Calculated properties

1. MgRuGe2O6 (#12): DFT-HSE06 (remark: doubtful) calculated bandgap energy 1.27 eV
2. TaGe2 (P6222), at 10 GPa: DFT-HSE06 mean density of states in a window of roughly ±0.2 eV centred on EF 0.295 states/eV per atom
3. TiSnTe4 (P3m1), +1.5% biaxial strain in the (0001) plane, other dimensions held: TM mean density of states in a window of roughly ±0.2 eV centred on EF 0.490 states/eV per atom
4. SrAlSi2 (#164): SevenNet-l3i5 (machine-learned potential) mean atomic volume 23.1 Å³ per atom
5. MgZn2C3N6 (#12): DFT-r2SCAN mean atomic volume 10.7 Å³ per atom
6. Ag2TiCl6 (#148): vdW-DF3-opt1 mean atomic volume 22.0 Å³ per atom
7. Al2CO (R-3m), +1% biaxial strain in the (11-20) plane: DFT-PBEsol strain-induced change in total energy 2.581 meV/atom, mean in-plane normal stress in the tension-positive convention 4.077 GPa
8. RbAg2Cl3 (#71): DFT-r2SCAN lowest ω_opt(Γ) (< 0 if imaginary) 30.84 1/cm, ε∞ (isotropic average) 3.316, polarization-averaged long-wavelength refractive index 1.821
9. K2PdH6 (#225): DFT-PBEsol mean atomic volume 14.7 Å³ per atom
10. TiTa2Mo (#216): DFT-PBEsol room-temperature resistivity 22.0 μΩ cm
11. Zr2Ni2Sn (#65), biaxially strained by +1.5% in the (010) plane, cell otherwise fixed: DFT-HSE06 mean density of states in a window of roughly ±0.2 eV centred on EF 0.469 states/eV per atom, strain-induced change in total energy 7.215 meV/atom, mean in-plane normal stress in the tension-positive convention 4.165 GPa
12. Ti2Ge5C7 (#160), +1.2% biaxial strain parallel to (0001): DFT-r2SCAN strain-induced change in total energy 4.578 meV/atom, mean in-plane normal stress in the tension-positive convention 4.853 GPa
13. LiVF6 (#12): DFT-r2SCAN lowest ω_opt(Γ) (< 0 if imaginary) -34.94 1/cm, ε∞ (isotropic average) 2.426, polarization-averaged long-wavelength refractive index 1.558
14. Ti2ZrVGe2 (#115), -1% biaxial strain parallel to (001): DFT-HSE06 (remark: without LO-TO splitting) highest phonon wavenumber at q = 0 (without LO–TO splitting) 354 1/cm
15. Ti3Zn2Ga (#164): PET-OMat-S (machine-learned potential) (remark: without LO-TO splitting) highest phonon wavenumber at q = 0 (without LO–TO splitting) 269 1/cm
16. B2 TiRu (Pm-3m): DFT-HSE06 mean density of states in a window of roughly ±0.2 eV centred on EF 0.149 states/eV per atom
17. Sr5S4Se (C2/m): DFT-PBEsol static dielectric constant κ 11.6
18. LaCuRhGe2 (#119): MVS calculated bandgap energy 0.00 eV
19. epsilon-tantalum nitride (#189): optB88-vdW mean density of states in a window of roughly ±0.2 eV centred on EF 0.096 states/eV per atom
20. MgHg2SeTe2 (P3m1): DFT (LDA) formation enthalpy -0.36 eV/atom
21. VZn (#11), lattice parameters set to VCu values: DFT-PBEsol mean density of states in a window of roughly ±0.2 eV centred on EF 0.827 states/eV per atom, isotropically averaged Drude plasma energy 4.726 eV, product of resistivity and electron mean free path, averaged over directions 7.908 10⁻¹⁶ Ω m²
22. AgCuC2 (C2/m): SOGGA mean density of states in a window of roughly ±0.2 eV centred on EF 0.342 states/eV per atom, average Fermi velocity 6.399 10⁵ m/s, isotropically averaged Drude plasma energy 6.084 eV, product of resistivity and electron mean free path, averaged over directions 9.255 10⁻¹⁶ Ω m²
23. CdHgSeTe (#160), +1% biaxial strain parallel to (0001): DFT-PBEsol strain-induced change in total energy 1.516 meV/atom, mean in-plane normal stress in the tension-positive convention 0.765 GPa
24. BaCdO2 (#152): DFT-HSE06 electron effective mass 0.41 m_e